First-principles data

According to HSE06, P on In's site near the interface of HfO2 on In-terminated InP(001) (3.6 Å into the InP from interface 1, the upper cation-terminated (001) face of InP against HfO2, at a site bonded to 4 P) (remark: one site in one model; its depth differs with its charge; this method missed its lab check) has an isotropic In-115 hyperfine coupling of the atom with the most spin (charge state +1) of 3601.5 MHz. According to HSE06, an As vacancy near the interface of Al2O3 on cation-terminated In0.5Ga0.5As(001) (7.9 Å into the In0.5Ga0.5As from interface 2, the lower cation-terminated (001) face of In0.5Ga0.5As against Al2O3, at a site bonded to 2 Ga + 2 In) (remark: one site in one model; this method missed its lab check) has an isotropic In-115 hyperfine coupling of the atom with the most spin (charge state +2) of 598.6 MHz. According to HSE06, an O vacancy near the interface of amorphous HfO2 on amorphous In3GaZn2O8 (2.0 Å into the amorphous HfO2 from interface 1, at a site bonded to 2 Hf + 1 Zn) (remark: one site in one model; the carrier is trapped on other atoms nearby; this method missed its lab check) has an isotropic In-115 hyperfine coupling of the atom with the most spin (charge state +1) of 4739.3 MHz. According to HSE06, vacant O site near the boundary between non-crystalline SiO2 and non-crystalline InGaZnO4 (model 2) (2.9 Å into the amorphous SiO2 from interface 1, at a site bonded to 2 Si) (remark: one site in one model; the defect moves or rebonds away from this site; this method missed its lab check) has an isotropic In-115 hyperfine coupling of the atom with the most spin (charge state +1) of 7836.2 MHz.